{"compound": "V4WC4N", "space_group": "R-3m", "method": "r²SCAN+rVV10", "calculated bandgap energy [eV]": 0.00}
{"compound": "LaSH", "space_group": "P-6m2", "system": "9 GPa", "method": "r2SCAN meta-GGA", "electron effective mass [m_0]": 0.38}